DFT results

Task: estimate the SCAN+rVV10 result for CsRb2InBr3Cl (Pm).
Answer: mixing enthalpy with respect to P2/m CsRb2InBr4 and P2/m CsRb2InCl4 4.698 meV/atom